PBEsol+DMFT gives the palladium tantalum fluoride PdTaF6 (Fm-3m, cubic) (under 2 GPa pressure) a calculated Eg of 1.71 eV. DFT-PBEsol gives Ge4Sn2S3Te3 (P3m1, trigonal) an average volume per atom of 24.1 Å³/atom.